r2SCAN on r2SCAN+rVV10 geometries run on polar o-phase (Pca21) HfO2 (100) film with 6 layers of metal ions and vacuum on both sides, polar c direction, nothing adsorbed, each 51 Å² 1×2 cell with 1 O vacancy and 2 Al in place of Hf, Al in the top cation plane (remark: not checked against measurements; the doped film is only metastable) finished: E_sol(Al) w.r.t. α-Al₂O₃ and monoclinic HfO2 = -0.029 eV per Al, ΔE_vac(doped) − ΔE_vac(undoped) with ΔE_vac taken as dopant-side face minus far face = 0.45 eV